Formula, Symmetry, System, Functional, Remark, Result
Ag₂NiSn, No. 129, -, hybrid DFT (HSE06), doubtful: it relaxed to a cell whose proportions differ from the given one's by over 8%, lowest optical phonon frequency at Γ (imaginary shown as negative) 59.52 cm^-1
CsCrSO₆, No. 149, spins 120° spiral, DFT (PBEsol), -, mean nearest-neighbor separation 1.840 angstrom
NiCuIr, No. 74, at 4.5 GPa, PET-OMat-S (machine-learned potential), -, atomic volume 12.0 Å3/atom
NaCP, No. 8, at 0.5 GPa, DFT (PBEsol), -, average electron effective mass 0.45 mₑ